formula; space group; case; method; remark; softest optical mode frequency at q = 0 (negative if unstable) [cm⁻¹]
ordered Sn0.5Ge0.5Te2; Cmmm; -; MACE-MPA-0 (machine-learned potential); doubtful: it relaxed to a cell whose proportions differ from the given one's by over 8%; -53.42
ordered Ta0.5Nb0.5Co2; R-3m; -; MACE-MPA-0 (machine-learned potential); -; 69.09
ordered InTe0.5Se0.5; R3m; -; LDA; -; 36.47
cubic LaAlO3; Pm-3m; +1.12% shear strain between [001] and [110]; PBEsol; -; 144.6
ordered Ge0.5Si0.5O2; Cmmm; [001] axis strained uniaxially by +2%; PET-OMat-S (machine-learned potential); -; 171.2
ordered Hf0.5Ti0.5N; P4/mmm; [110] axis strained uniaxially by -1.6%; PET-OMat-S (machine-learned potential); -; 188.4
ordered Hf0.5Ti0.5Si2; Amm2; -; PET-OMat-S (machine-learned potential); -; 141.8
B3P2As; I-4m2; -1% uniaxial strain along [100]; GFN1-xTB (tight binding); -; 190.4
Ga2AlP2Sb; P3m1; -; PBE; -; 49.61
MnCoAlSi; F-43m; [111] axis strained uniaxially by +0.75%; PBE; -; 229.8
TaW; Cmmm; -3.6% biaxial strain in (100), no Poisson relaxation; PBE; -; 152.5
Na2O (sodium oxide); Pn-3m; in the Ag2O lattice; SevenNet-0 (machine-learned potential); -; -131.4
hcp osmium; -; (11-20) biaxial strain, ε = +3%; SevenNet-l3i5 (machine-learned potential); -; 101.6
ScAl3O6; R3; -; PBEsol; -; 240.2
TiS2 (titanium disulfide); P-3m1; (0001) biaxial strain, ε = -3%; LDA; -; 212.1
Hf5CN4; I4/m; -; PET-OMat-S (machine-learned potential); -; 118.9
ordered Sc0.5In0.5N; P4/mmm; uniaxial ε_[100] = -1.5%, ε_⊥ = 0; PBEsol; -; 152.7
beta-gallium(II) sulfide; -; (0001) biaxial strain, ε = -0.75%; PBE+D3(BJ); -; 15.28
TiIrO4; Cmmm; -; PBEsol; -; -97.05
γ-CuTi-type TiAg; -; -; EAM (force field); -; 84.42
2H-Si0.5Ge0.5; -; [0001] axis strained uniaxially by -1.2%; LDA; -; 68.71
ordered BaTe0.25Se0.75; Pm-3m; -; LDA; -; 44.05
Cd2SrIrO6; Fm-3m; -; MACE-MPA-0 (machine-learned potential); -; -236.5
NiAg2; Immm; -; LDA; -; 131.1
HfTiSiGe; Pmm2; -; MACE-MPA-0 (machine-learned potential); doubtful; 45.60
Sn3STe2; I4/mmm; -; MACE-MPA-0 (machine-learned potential); -; -111.3
Pb2TiRuO6; P4/mmm; -; LDA; -; -51.71
Zn3InAlO6; R3m; [0001] axis strained uniaxially by +1%; PET-MAD-S 1.6 (machine-learned potential); -; 55.36
GaSb2P3; I-4m2; -; PBEsol; -; -39.34
GeSSe; -; atomically thin sheet; PBE; -; 120.8
CdFeSeTe; R3m; -; PET-OMat-S (machine-learned potential); not the ground state; 38.46
ordered CdS0.2Se0.8; I-4m2; -; PET-OMAD-S (machine-learned potential); -; 33.47